Simulation summary

formula & space group & system & method & remark & result \\
\hline
LaLuPBi & R3m & - & PBEsol & - & density of electronic states g(E) within roughly 0.2 eV on either side of the Fermi level 0.255 states/eV per atom; avg. Fermi velocity v_F 5.401 10⁵ m/s \\
Au3Cd4 & I4/mmm, No. 139 & cell parameters taken from Au3Ag4 & HSE06 & - & density of electronic states g(E) within roughly 0.2 eV on either side of the Fermi level 0.200 states/eV per atom \\
C15 TaCr2 & - & - & WC & - & density of electronic states g(E) within roughly 0.2 eV on either side of the Fermi level 1.028 states/eV per atom \\
La2Mo2C3 & C2/m, No. 12 & under biaxial strain of +1.5% in the (100) plane & optB88-vdW & doubtful: the average over energy may be far from the value at the Fermi level itself, and can even change the other way & density of electronic states g(E) within roughly 0.2 eV on either side of the Fermi level 0.428 states/eV per atom \\